DFT results

compound; space group; system; method; remark; result
wurtzite BeTe; P6_3mc; arsenic-for-tellurium substitution, 1/18 substitution; RPBE; doubtful: it includes the strain energy of another functional's geometry; energy of substitution 1.21 eV
ordered ScZnIn0.5Ga0.5O4; Cm; neutral scandium vacancy (site 1 of 2), 28 atoms per supercell; HSE06+D3(BJ)-ATM; -; "theoretical widest band gap in the vicinity of the Fermi level 1.407 eV; theoretical electronic gap between occupied and empty levels 0.539 eV; total magnetic moment per cell 3 Bohr magnetons; maximum atom-resolved spin moment 0.727 Bohr magnetons"
AgCu2Sn; P21/m; (010) surface, 9.0 Å film; DFT (PBEsol); -; density of states within about 0.2 eV of the Fermi energy 0.286 states/eV per atom
Hf4TiCN4; Cm; neutral C-on-N antisite (site 3 of 4), 30-atom cell, from the pure elements; DFT (PBE); -; defect formation energy 1.16 eV
ordered Sn0.2Ge0.8S0.2Te0.8; P1; neutral tellurium vacancy (site 2 of 4), 30 atoms per supercell; rVV10; -; theoretical electronic gap between occupied and empty levels 0.000 eV
platinum iridium silicide PtIrSi2; Pmn2_1; (100)-oriented surface, 7.1 Å thick layer; PBE+rVV10L; -; work function Φ 4.95 eV
GeN4Si2; Pm; carbon-for-nitrogen substitution (site 4 of 8), with 12.5% carbon; DFT (PBE); -; "theoretical widest band gap in the vicinity of the Fermi level 2.143 eV; theoretical electronic gap between occupied and empty levels 0.128 eV"
CoIrNi6Ge4Si4; Pm; -; DFT (PBE); -; "calculated density 7.893 g/cm3; average nearest-neighbor distance 2.334 Å; cell parameter a 5.323 Å; lattice constant b 3.389 Å; c-axis length 11.73 Å; conventional unit cell angle β 90.20 degrees"